Calculated properties

Q: What does r2SCAN meta-GGA give for Li<sub>14</sub>P<sub>2</sub>O<sub>3</sub>N<sub>6</sub> (P-3) (calculated at 600 K)?
A: The cutoff frequency for 50% of the phonon heat transport in 100 nm grains is 117 cm⁻¹ and the cutoff frequency for 90% of the phonon heat transport in 100 nm grains is 310 cm⁻¹.

Q: What does r2SCAN meta-GGA give for Lu<sub>2</sub>Si<sub>2</sub>O<sub>7</sub> (P4<sub>3</sub>2<sub>1</sub>2) (calculated at 600 K)?
A: The cutoff frequency for 50% of the phonon heat transport in 100 nm grains is 66 cm⁻¹ and the cutoff frequency for 90% of the phonon heat transport in 100 nm grains is 146 cm⁻¹.

Q: What does r2SCAN meta-GGA give for Ca2MnGaS5 (Cmc21) (at 600 K)?
A: The cutoff frequency for 50% of the phonon heat transport in 100 nm grains is 72 cm⁻¹ and the cutoff frequency for 90% of the phonon heat transport in 100 nm grains is 179 cm⁻¹.

Task: estimate the r2SCAN+rVV10 result for SrY<sub>2</sub>Se<sub>4</sub> (Cmcm) (calculated at 600 K).
Answer: cutoff frequency for 50% of the phonon heat transport in 100 nm grains 65 cm⁻¹ and cutoff frequency for 90% of the phonon heat transport in 100 nm grains 176 cm⁻¹

Task: estimate the r2SCAN meta-GGA result for CuMg<sub>14</sub>AlO<sub>16</sub> (Pmmm) (calculated at 300 K).
Answer: cutoff frequency for 50% of the phonon heat transport in 100 nm grains 203 cm⁻¹ and cutoff frequency for 90% of the phonon heat transport in 100 nm grains 432 cm⁻¹

Q: What does r2SCAN+U give for Ca<sub>2</sub>Cr<sub>2</sub>O<sub>5</sub> (Ima2) (calculated at 300 K)?
A: The cutoff frequency for 50% of the phonon heat transport in 100 nm grains is 100 cm⁻¹ and the cutoff frequency for 90% of the phonon heat transport in 100 nm grains is 376 cm⁻¹.

Q: What does r2SCAN meta-GGA give for KNaNdNbO<sub>5</sub> (P4/nmm) (calculated at 300 K)?
A: The cutoff frequency for 50% of the phonon heat transport in 100 nm grains is 60 cm⁻¹ and the cutoff frequency for 90% of the phonon heat transport in 100 nm grains is 384 cm⁻¹.

Q: What does r2SCAN+rVV10 give for CuMoTeO<sub>6</sub> (P2<sub>1</sub>2<sub>1</sub>2) (calculated at 300 K)?
A: The cutoff frequency for 50% of the phonon heat transport in 100 nm grains is 61 cm⁻¹ and the cutoff frequency for 90% of the phonon heat transport in 100 nm grains is 258 cm⁻¹.

Q: What does r2SCAN meta-GGA give for βII-Li<sub>2</sub>ZnSiO<sub>4</sub> (calculated at 600 K)?
A: The cutoff frequency for 50% of the phonon heat transport in 100 nm grains is 88 cm⁻¹ and the cutoff frequency for 90% of the phonon heat transport in 100 nm grains is 237 cm⁻¹.

Task: estimate the r2SCAN meta-GGA result for BaCuInF<sub>7</sub> (C2/c) (calculated at 300 K).
Answer: cutoff frequency for 50% of the phonon heat transport in 100 nm grains 47 cm⁻¹ and cutoff frequency for 90% of the phonon heat transport in 100 nm grains 187 cm⁻¹

Task: estimate the r2SCAN+U result for CsCrV2O7 (P2/c) (at 300 K).
Answer: cutoff frequency for 50% of the phonon heat transport in 100 nm grains 88 cm⁻¹ and cutoff frequency for 90% of the phonon heat transport in 100 nm grains 330 cm⁻¹

Task: estimate the r2SCAN meta-GGA result for TiAl3-type Pd<sub>3</sub>In (calculated at 300 K).
Answer: cutoff frequency for 50% of the phonon heat transport in 100 nm grains 99 cm⁻¹ and cutoff frequency for 90% of the phonon heat transport in 100 nm grains 151 cm⁻¹

Q: What does r2SCAN+rVV10 give for Ba2ScGaSe5 (Cmc21) (calculated at 600 K)?
A: The cutoff frequency for 50% of the phonon heat transport in 100 nm grains is 43 cm⁻¹ and the cutoff frequency for 90% of the phonon heat transport in 100 nm grains is 124 cm⁻¹.

Task: estimate the r2SCAN+rVV10 result for BaSr2As2 (P-3m1) (at 600 K).
Answer: cutoff frequency for 50% of the phonon heat transport in 100 nm grains 45 cm⁻¹ and cutoff frequency for 90% of the phonon heat transport in 100 nm grains 130 cm⁻¹

Task: estimate the r2SCAN meta-GGA result for Th<sub>2</sub>PON (P3m1) (calculated at 300 K).
Answer: cutoff frequency for 50% of the phonon heat transport in 100 nm grains 81 cm⁻¹ and cutoff frequency for 90% of the phonon heat transport in 100 nm grains 157 cm⁻¹

Task: estimate the r2SCAN meta-GGA result for Gd<sub>3</sub>InO<sub>6</sub> (R-3) (calculated at 600 K).
Answer: cutoff frequency for 50% of the phonon heat transport in 100 nm grains 62 cm⁻¹ and cutoff frequency for 90% of the phonon heat transport in 100 nm grains 150 cm⁻¹

Task: estimate the r2SCAN meta-GGA result for RbZn<sub>2</sub>(BO<sub>3</sub>)Br<sub>2</sub> (R32) (calculated at 300 K).
Answer: cutoff frequency for 50% of the phonon heat transport in 100 nm grains 55 cm⁻¹ and cutoff frequency for 90% of the phonon heat transport in 100 nm grains 162 cm⁻¹

Task: estimate the r2SCAN meta-GGA result for LiMgVO<sub>4</sub> (Cmcm) (calculated at 300 K).
Answer: cutoff frequency for 50% of the phonon heat transport in 100 nm grains 121 cm⁻¹ and cutoff frequency for 90% of the phonon heat transport in 100 nm grains 272 cm⁻¹

Q: What does r2SCAN meta-GGA give for Ba2Si3O8 (P21) (at 600 K)?
A: The cutoff frequency for 50% of the phonon heat transport in 100 nm grains is 55 cm⁻¹ and the cutoff frequency for 90% of the phonon heat transport in 100 nm grains is 629 cm⁻¹.

Q: What does r2SCAN meta-GGA give for orthorhombic BaSi<sub>2</sub> (calculated at 600 K)?
A: The cutoff frequency for 50% of the phonon heat transport in 100 nm grains is 37 cm⁻¹ and the cutoff frequency for 90% of the phonon heat transport in 100 nm grains is 82 cm⁻¹.

Q: What does r2SCAN meta-GGA give for Sr<sub>2</sub>SnO<sub>4</sub> (Pbam) (calculated at 300 K)?
A: The cutoff frequency for 50% of the phonon heat transport in 100 nm grains is 88 cm⁻¹ and the cutoff frequency for 90% of the phonon heat transport in 100 nm grains is 217 cm⁻¹.

Q: What does r2SCAN+U+rVV10 give for FeSn<sub>2</sub>(BO<sub>3</sub>)<sub>2</sub> (C2/m) (calculated at 300 K)?
A: The cutoff frequency for 50% of the phonon heat transport in 100 nm grains is 51 cm⁻¹ and the cutoff frequency for 90% of the phonon heat transport in 100 nm grains is 197 cm⁻¹.

Q: What does r2SCAN+U give for BiFeSbO<sub>6</sub> (P-3) (calculated at 600 K)?
A: The cutoff frequency for 50% of the phonon heat transport in 100 nm grains is 62 cm⁻¹ and the cutoff frequency for 90% of the phonon heat transport in 100 nm grains is 236 cm⁻¹.

Q: What does r2SCAN meta-GGA give for Bi<sub>2</sub>Mg<sub>4</sub>O<sub>9</sub> (P-3c1) (calculated at 300 K)?
A: The cutoff frequency for 50% of the phonon heat transport in 100 nm grains is 72 cm⁻¹ and the cutoff frequency for 90% of the phonon heat transport in 100 nm grains is 222 cm⁻¹.